DFT results

formula; symmetry; case; functional; remark; result
orthorhombic BrCl₂Li₂Rb; Immm; uniaxial strain ε = +0.8% along [010]; TASK; -; conduction-band effective mass 0.46 m_e
cubic Nb-Cr-Mn compound Nb₂CrMn; Fm3̄m; -; HSE06 hybrid DFT; without LO-TO splitting; highest Γ-point phonon frequency 279 cm⁻¹
orthorhombic Al₃In₂N₄Sb; Imm2; -; PET-OMat-S (machine-learned potential); -; formation enthalpy -0.42 eV atom⁻¹
triclinic Ge₆S₂Se₃Te; P1; -; SevenNet-l3i5 (machine-learned potential); -; mean atomic volume 24.4 Å³/atom
L12 Co₃Ti; -; uniaxial strain ε = +0.75% along [111]; TASK; doubtful; computed band-gap energy 0.00 eV
tetragonal Sc-Ta-Ga compound ScTa₂Ga₄; I4/mmm; -; DFT (PBEsol); -; softest optical mode frequency at q = 0 (negative if unstable) 80.07 cm⁻¹
orthorhombic CdKSe₄SnTl; I222; -; DFT (PBEsol); -; formation enthalpy -0.62 eV atom⁻¹
tetragonal Ba-Mg-Ag-Al compound BaMgAg₂Al; I4̄m2; uniaxial strain ε = -0.5% along [110]; vdW-DF-cx; -; computed band-gap energy 0.00 eV
tetragonal Zr-Cu compound ZrCu₈; I4/mmm; -; r2SCAN meta-GGA; -; N(E) within ~0.2 eV of E_F 0.585 states/eV per atom
monoclinic Ag-Pd-Sn compound Ag₂PdSn; P2₁/m; -; LAK; -; N(E) within ~0.2 eV of E_F 0.318 states/eV per atom
hexagonal SeTe₂; P6₃mc; uniaxial strain ε = -1.5% along [0001]; r2SCAN+D3(BJ); -; "hole eff. mass (directional harmonic avg.) 0.264 m_e; E_strained − E_unstrained 0.634 meV/atom; uniaxial tensile stress (negative in compression) -0.432 GPa"
LiScPdNi; F-43m; -; DFT (PBEsol); -; softest optical mode frequency at q = 0 (negative if unstable) 129.6 cm⁻¹
paraelectric thiourea (CH₄N₂S); -; 2 GPa; rVV10; -; conduction-band effective mass 1.42 m_e
LuCr2AlO6; R3; on the lattice of ScCr2AlO6; MACE-MPA-0+D3(BJ) (machine-learned potential); -; "G_Hill 91.67 GPa; VRH Young's modulus 244.5 GPa; C11 370.7 GPa; C12 210.6 GPa; C13 180.0 GPa; C33 330.2 GPa"
hexagonal Ru-Mo compound Ru₇Mo₃; P6̄m2; fixed Ru₇Co₃ cell; DFT (PBEsol); -; N(E) within ~0.2 eV of E_F 0.810 states/eV per atom
rhombohedral AgInSeTe; R3m; -1.2% biaxial strain parallel to (0001); DFT (PBEsol); -; mean atomic volume 29.9 Å³/atom
PbFCl-type ClGdO; -; uniaxial strain ε = +1.5% along [001]; DFT (PBEsol); -; total magnetic moment per atom 2.33 μ_B/atom
monoclinic strontium magnesium tin nitride SrMg₃SnN₄; Cm; -; WC; -; mean atomic volume 14.4 Å³/atom
tetragonal Sb₄Sc₅Se; I4/m; uniaxial strain ε = +1.5% along [100]; HSE06 hybrid DFT; -; computed band-gap energy 0.00 eV
rhombohedral strontium magnesium rhodium oxide Sr₂MgRhO₆; R3̄; -; r2SCAN meta-GGA; doubtful: a missing or small moment may come from starting with too little spin, or none; N(E) within ~0.2 eV of E_F 0.744 states/eV per atom
orthorhombic Zn-Ir-Al compound Zn₅Ir₆Al; Immm; uniaxial strain ε = +1% along [100]; HSE06 hybrid DFT; -; computed band-gap energy 0.00 eV
orthorhombic copper cobalt chloride CuCoCl₃; Cmc2₁; -; rev-vdW-DF2; -; computed band-gap energy 0.00 eV
monoclinic ordered Al₃Te₃.₅Se₀.₅; Pm; 1 GPa; rev-vdW-DF2; -; N(E) within ~0.4 eV of E_F 0.207 states/eV per atom
tetragonal barium cadmium nitride Ba₂CdN₂; I4/mmm; uniaxial strain ε = -0.5% along [110]; r2SCAN meta-GGA; -; computed lowest direct bandgap 0.631 eV